Simulation summary

Co<sub>4</sub>InNi (No. 187) by r²SCAN+rVV10 => average volume per atom 12.5 Å³/atom
BeCu2I4 (I-42m) by GFN1-xTB (tight binding) => K<sub>0</sub> 26 GPa